Calculated properties

K<sub>2</sub>MnCl<sub>2</sub>F<sub>4</sub> (I4/mmm, #139); HSE; calculated bandgap energy: 3.2 eV
Ruddlesden-Popper Sr<sub>3</sub>Cr<sub>2</sub>O<sub>7</sub>; r2SCAN+U; largest atomic magnetic moment: 1.65 μB; saturation magnetic polarisation J<sub>s</sub>: 0.00 T; energy gain of the FM state over the most stable alternative spin configuration: -61 meV per magnetic atom
MnScO2F (Cc); BEEF-vdW; largest atomic magnetic moment: 3.98 μB; saturation magnetic polarisation J<sub>s</sub>: 0.00 T; energy gain of the FM state over the most stable alternative spin configuration: -69 meV per magnetic atom
Li<sub>2</sub>CrO<sub>4</sub> (lithium chromate) (I-42d, #122); HSE; calculated bandgap energy: 4.1 eV
CaO2 (Pnma); r²SCAN; r2SCAN electronic dielectric constant: 3.20
CoRuF<sub>6</sub> (R-3, #148); GGA-PBE; volume per atom: 14 Å^3/atom
CoBrCl (I2<sub>1</sub>2<sub>1</sub>2<sub>1</sub>, #24); r2SCAN+U; net spin moment: 0.0 μB/atom
ZnTe (zinc telluride); r²SCAN; net spin moment: 0.0 μB/atom
KHfIO6 (P4/nmm); HSE; calculated bandgap energy: 3.7 eV
LuRh<sub>3</sub>H (Pm-3m, #221); r²SCAN; net spin moment: 0.0 μB/atom
LuSc<sub>3</sub>O<sub>6</sub> (R3, #146); r²SCAN; net spin moment: 0.0 μB/atom
CrVN<sub>2</sub> (Pmm2, #25); r2SCAN+rVV10; D<sub>calc</sub>: 6.15 g cm⁻³; energy above the convex hull of competing phases: 87 meV/atom; cohesive energy: 5.67 eV per atom; DOS(E<sub>F</sub>): 0.50 per eV per atom